At the LDA level, gamma-brass Cu9In4 (pressurized to 2.5 GPa) shows an electronic DOS in a window of about ±0.4 eV centered on the Fermi energy of 0.186 states/eV per atom.